First-principles data

the PtSb (10-10)/Cu<sub>2</sub>S (100) interface was studied in r2SCAN+rVV10, where its shortest interfacial contact distance equals 2.59 angstrom and its interface dipole equals -0.643 eV.
the WN (0001)/CaCO<sub>3</sub> (0001) interface was studied in r2SCAN+rVV10, where its shortest interfacial contact distance equals 2.05 angstrom and its interface dipole equals 1.72 eV.
P4/nmm ZrSiS(001) on I4/mcm TlInTe2(100), fit 2 was studied in r2SCAN+rVV10, where its shortest interfacial contact distance equals 3.45 angstrom and its interface dipole equals 0.168 eV.
Within r2SCAN+rVV10, the NiS (10-11)/HfS<sub>3</sub> (001) interface is found to have a shortest interfacial contact distance of 2.27 angstrom and an interface dipole of 0.631 eV.